DFT results

PBEsol+DMFT predicts that CrPt [Pmma, No. 51] (-1% (001) biaxial strain) has a largest persistent d-electron local moment in the paramagnet of 3.397 Bohr magnetons and a max. d-shell μ$_{inst}$ of 3.675 Bohr magnetons. r2SCAN gives cesium tetrafluoroantimonate(III) [C2, No. 5] (remark: doubtful) a m$_h$* (harmonic average over directions) of 4.809 m₀.